{"formula": "rhombohedral AlLaO3", "sg": "R-3c", "case": "defect pair of a hydrogen interstitial defect and an oxygen monovacancy, C2 geometry, q = +1", "xc": "r²SCAN", "remark": "the H fills the vacancy", "mean H–Al distance over 2 neighbors of the defect H atom in a 80-site cell with one k-point [Å]": 1.999, "total spin moment m_spin [Bohr magnetons]": 0}
{"formula": "AlN", "case": "defect pair of a hydrogen interstitial defect and a nitrogen monovacancy, charge state 0, Cs symmetry", "xc": "HSE06 at r2SCAN's lattice", "interatomic distance d_H–Al from the defect H, averaged over 2 adjacent Al atoms [Å]": 1.639}